## amorphous InGaZnO4, O atom (of a hydroxyl; neighbours Ga at 1.89 Å (which has 4 O), Ga at 1.92 Å (4 O); H at 1.003 Å; 1.0 Å from the defect) at interstitial H (charge -1; as a hydroxyl; nearest metals Ga at 2.3 Å, In at 2.4 Å, Ga at 2.4 Å, Ga at 2.6 Å and In at 3.0 Å)
HSE06 on r2SCAN geometries results
remark: such values missed their lab check; a learned potential made the glass; metals trap two of the electrons, and in HSE06 such forms are almost never as stable as charge +1; includes a lasting rearrangement of the glass
nuclear quadrupole coupling constant C_Q of ¹⁷O: 5.25 MHz
asymmetry η_Q of the quadrupole coupling tensor: 0.62

## amorphous In-Ga-Zn-O (In:Ga:Zn = 1:3:6), O atom (bonded to 1 Ga and 2 Zn at 1.80 to 1.88 Å), defect-free quenched configuration #3
r2SCAN with semicore states results
remark: such values missed their lab check; a learned potential made the glass
nuclear quadrupole coupling constant C_Q of ¹⁷O: 4.99 MHz

## amorphous In2O3, O atom (bonded to 4 In; 3.13 Å from the defect) at interstitial H (charge -1; as a hydroxyl; nearest metals In at 2.6 Å, In at 2.6 Å, In at 2.8 Å, In at 2.9 Å and In at 3.0 Å)
LAK on r2SCAN geometries results
remark: such values missed their lab check; a learned potential made the glass; it may ionize in a larger cell; metals trap two of the electrons, and in HSE06 such forms are almost never as stable as charge +1; includes a lasting rearrangement of the glass
nuclear quadrupole coupling constant C_Q of ¹⁷O: -2.17 MHz

## amorphous In-Ga-Zn-O (In:Ga:Zn = 3:1:1), O atom (bonded to 4 In at 2.11 to 2.18 Å), defect-free quenched configuration #4
r²SCAN results
remark: such values missed their lab check; a learned potential made the glass
nuclear quadrupole coupling constant C_Q of ¹⁷O: -2.29 MHz
asymmetry η_Q of the quadrupole coupling tensor: 0.48

## non-crystalline In-Ga oxide of metal composition In:Ga = 2:1, O atom (bonded to 2 In and 1 Ga; to 1 In and 2 Ga without the defect; 3.71 Å from the defect) at an O vacancy (charge 0; the missing O was bonded to 1 In and 2 Ga; nearest metals In at 1.7 Å, Ga at 1.8 Å, Ga at 2.5 Å, Ga at 3.3 Å and In at 3.4 Å)
HSE06 on r2SCAN geometries results
remark: such values missed their lab check; a learned potential made the glass; includes a lasting rearrangement of the glass
nuclear quadrupole coupling constant C_Q of ¹⁷O: 6.76 MHz

## amorphous In-Ga-Zn-O (In:Ga:Zn = 2:2:1), O atom (bonded to 1 Ga and 2 Zn at 1.82 to 1.97 Å), defect-free quenched configuration #6
HSE06 on r2SCAN geometries results
remark: such values missed their lab check; a learned potential made the glass
nuclear quadrupole coupling constant C_Q of ¹⁷O: 4.63 MHz

## amorphous form of Ga2O3, O atom (bonded to 3 Ga; 3.43 Å from the defect) at interstitial H (charge +1; as a hydroxyl; nearest metals Ga at 2.3 Å, Ga at 2.6 Å, Ga at 2.7 Å, Ga at 2.8 Å and Ga at 2.9 Å)
r²SCAN results
remark: such values missed their lab check; a learned potential made the glass; includes a lasting rearrangement of the glass
nuclear quadrupole coupling constant C_Q of ¹⁷O: 5.70 MHz
asymmetry η_Q of the quadrupole coupling tensor: 0.59

## amorphous In-Ga-Zn-O (In:Ga:Zn = 4:2:3), O atom (bonded to 2 In and 2 Zn; 3.01 Å from the defect) at an O vacancy (charge +2; the missing O was bonded to 2 In, 1 Ga and 1 Zn; nearest metals Zn at 1.8 Å, Ga at 2.5 Å, In at 2.6 Å, In at 2.7 Å and Zn at 3.5 Å)
r²SCAN results
remark: such values missed their lab check; a learned potential made the glass; the structure isn't a minimum in HSE06
nuclear quadrupole coupling constant C_Q of ¹⁷O: 2.36 MHz
asymmetry η_Q of the quadrupole coupling tensor: 0.64